triclinic MnGaVO8As in P1; DFT-HSE06; calculated band gap: 3.48 eV